Within HSE06, interstitial C near the interface of amorphous HfO2 on amorphous InGaZn4O7 (4.5 Å into the amorphous InGaZn4O7 from interface 2, bonded to 3 O at charge +4, bonded to 1 Ga + 2 O at charge +2) (remark: one site in one model; the glass itself may hold the carrier; not converged with the cell's size; this method missed its lab check) is found to have a transition level above valence band of amorphous InGaZn4O7 (+4/+2) of 2.29 eV, a transition level below conduction band of amorphous InGaZn4O7 (+4/+2) of 0.19 eV, a transition level above valence band of amorphous HfO2 (+4/+2) of 2.32 eV and a transition level below conduction band of amorphous HfO2 (+4/+2) of 3.24 eV.